Calculations on SrV2O5 (Pmmn) with r2SCAN+U and HSE06 yield a ν of the strongest IR band of 539 cm^-1, an integrated intensity of the strongest infrared absorption band of 1850 km/mol, a total integrated IR intensity of 6365 km/mol and a largest ω_LO among the polar modes of 1015 cm^-1.

With r2SCAN+rVV10 and r2SCAN, we obtain for LaInGeS4 (P21) a ν of the strongest IR band of 224 cm^-1, an integrated intensity of the strongest infrared absorption band of 381 km/mol, a total integrated IR intensity of 2596 km/mol and a largest ω_LO among the polar modes of 417 cm^-1.

With PBEsol+U, we obtain for trilayer nickelate La438 a ν of the strongest IR band of 273 cm^-1, an integrated intensity of the strongest infrared absorption band of 4296 km/mol, a total integrated IR intensity of 12238 km/mol and a largest ω_LO among the polar modes of 578 cm^-1.

Calculations on alpha-MnMoO4-type chromium vanadate (C2/m) with r2SCAN+U and HSE06 yield a ν of the strongest IR band of 628 cm^-1, an integrated intensity of the strongest infrared absorption band of 1231 km/mol, a total integrated IR intensity of 6596 km/mol and a largest ω_LO among the polar modes of 1043 cm^-1.

Calculations on La3BiO4Se3 (Amm2) with r²SCAN yield a ν of the strongest IR band of 256 cm^-1, an integrated intensity of the strongest infrared absorption band of 2697 km/mol, a total integrated IR intensity of 9465 km/mol and a largest ω_LO among the polar modes of 499 cm^-1.

With r2SCAN+U and HSE06, we obtain for double perovskite La2CoRuO6 a ν of the strongest IR band of 561 cm^-1, an integrated intensity of the strongest infrared absorption band of 1474 km/mol, a total integrated IR intensity of 9735 km/mol and a largest ω_LO among the polar modes of 700 cm^-1.

Calculations on LiBaB9O15 (R3c) with r²SCAN yield a ν of the strongest IR band of 1001 cm^-1, an integrated intensity of the strongest infrared absorption band of 2725 km/mol, a total integrated IR intensity of 22421 km/mol and a largest ω_LO among the polar modes of 1519 cm^-1.

Calculations on boron suboxide (B6O) (R-3m) with r²SCAN yield a ν of the strongest IR band of 1042 cm^-1, an integrated intensity of the strongest infrared absorption band of 1575 km/mol, a total integrated IR intensity of 1925 km/mol and a largest ω_LO among the polar modes of 1113 cm^-1.